Simulation summary

Crystal  Case  Method  Remark  Result
clean Ge(001)-2×1  reaction AsH2C(CH3)3(g) → AsHC(CH3)3* + H* (dissociative adsorption; AsHC(CH3)3 goes to the Ge atom and H to the Sn atom) at the two atoms of one dimer (bare Ge and bare Sn), 2.56 nm² cell  rev-vdW-DF2//r²SCAN+rVV10  not checked against measurements  pre-reaction adsorption energy, negative when bound -1.07 eV; E_rxn (product vs. separated reactants) -1.09 eV
GaN(10-10), with one NH2 on each top Ga and one H on each top N  reaction N-H* + Ti(NMe2)4 → N-Ti(NMe2)3* + HNMe2 (first ligand exchange), 0.99 nm² cell  rev-vdW-DF2//r²SCAN+rVV10  not checked against measurements  reactant Ead (negative for exothermic adsorption) -0.65 eV; overall reaction energy ΔE (isolated reactants → isolated products) -0.33 eV; pre-desorption reaction energy E_rxn (vs. separated reactants) -0.11 eV
bixbyite In₂O₃(111) with a bridging hydroxyl coverage of 3.4 OH/nm²  reaction OH* + HCOOH → O2CH* + H2O (surface group's replacement), in-plane supercell area 1.78 nm²  HSE06-D3(BJ)//r²SCAN+rVV10  not checked against measurements; a more strongly bound state lies off this path  pre-reaction adsorption energy, negative when bound -0.90 eV
SiO₂(101) (α-cristobalite, 4.9 single silanols/nm²)  reaction O-W(NtBu)2(NMe2)* + NH2 → O-W(NtBu)2(NMeCH2)* + NH3 (hydrogen abstraction by a radical; following O-H* + W(NtBu)2(NMe2)2 → O-W(NtBu)2(NMe2)* + HNMe2; the grafted W is bonded to one O of the surface), A_cell = 1.63 nm²  r²SCAN+rVV10  not checked against measurements; no other adsorption site was searched  reactant Ead (negative for exothermic adsorption) -0.19 eV
hydrogen-passivated Si(100)-2×1 surface with one H bonded to each dimer Si atom  reaction Si-H* + Ge(NMe2)4 → Si-Ge(NMe2)3* + HNMe2 (ligand exchange on a hydrogen-ended surface), A_cell = 1.18 nm²  HSE06-D3(BJ)//r²SCAN+rVV10  not checked against measurements  reactant Ead (negative for exothermic adsorption) -0.76 eV; overall reaction energy ΔE (isolated reactants → isolated products) -0.95 eV; pre-desorption reaction energy E_rxn (vs. separated reactants) -1.31 eV; ΔE for desorption of the volatile product 0.36 eV
hydroxylated β-Ga2O3(010), with 5.8 terminal OH and 5.8 bridging OH per nm²  reaction O-H* + Ga(NMe2)3 → O-Ga(NMe2)2* + HNMe2 (first ligand exchange), 1.37 nm² cell  HSE06-D3(BJ)//r²SCAN+rVV10  not checked against measurements  pre-reaction adsorption energy, negative when bound -1.87 eV; reaction energy at the most stable site found, from separated reactants to separated products -2.04 eV
clean Re(0001)  reaction N2H4 → NHNH2* + H* (dissociative adsorption), in-plane supercell area 1.05 nm²  RPBE//r²SCAN+rVV10  not checked against measurements  pre-reaction adsorption energy, negative when bound -0.70 eV; E_rxn (product vs. separated reactants) -1.60 eV
hydroxylated HfO₂ (monoclinic) (1̄11), 2.3 terminal + 2.3 bridging OH/nm^2  reaction O-H* + InMe3 → O-InMe2* + CH4 (first ligand exchange), in-plane supercell area 1.31 nm²  rev-vdW-DF2//r²SCAN+rVV10  not checked against measurements  pre-reaction adsorption energy, negative when bound -0.98 eV; reaction energy ΔE, separated reactants → separated products -1.57 eV; reaction energy at the most stable site found, from separated reactants to separated products -1.98 eV; pre-desorption reaction energy, from separated reactants to adsorbed products -1.76 eV; energy cost of desorbing the gaseous product from the surface 0.20 eV
fluorine-passivated Ge(100)-2×1 surface with one fluorine atom on each dimer atom  etch step Br2(g) → Br (on a further Ge and a further Ge) + Br (on the site's own Ge), with the surface's Ge-Ge parted, and Ge-F formed (the first reaction of Br2 near the Ge-Ge back bond of (*Ge)2GeF2; once the site has reacted with 1 F2), A_cell = 1.28 nm²  r²SCAN+rVV10  not checked against measurements  initial-state adsorption energy Ead (negative for binding) -0.33 eV; energy of reaction (infinitely separated reactants to product) -1.54 eV
bare α-Al2O3(0001)  etch step CF3I(g) → CF3 (on 1 O) + I (on 1 Al), with the surface's O-Al and O-Al formed (CF3I breaking its C-I bond), 1.37 nm² cell  rev-vdW-DF2//r²SCAN+rVV10  not checked against measurements  initial-state adsorption energy Ead (negative for binding) -0.58 eV; energy of reaction (infinitely separated reactants to product) -1.33 eV
β-Si₃N₄(0001) with 6.0 × 10¹⁴ OH/cm² and 6.0 × 10¹⁴ NH/cm²  etch step (*N)2(*NH)Si(OH) + H2O(g) → (*N)(*NH)Si(OH)2 + *NH (H2O breaking the Si-N back bond (to *N), with a neighbouring group of the surface as the proton's relay), A_cell = 1.50 nm²  HSE06-D3(BJ)//r²SCAN+rVV10  not checked against measurements; the surface is metastable, as it has a lower form  initial-state adsorption energy Ead (negative for binding) -0.58 eV; energy of reaction (infinitely separated reactants to product) 0.77 eV; reaction energy from separated reactants to product at the most favorable site found 0.11 eV
hydrogen-terminated 4H-SiC(0001) with one Si-H bond per top-layer Si atom  etch step (*C)SiF3 + HF(g) → *CH + SiF4(g) (HF breaking the last Si-C back bond; once the site has reacted with 2 HF), A_cell = 0.98 nm²  RPBE//r²SCAN+rVV10  not checked against measurements; on the hexagonally stacked one of this polytype's two terraces  initial-state adsorption energy Ead (negative for binding) -0.04 eV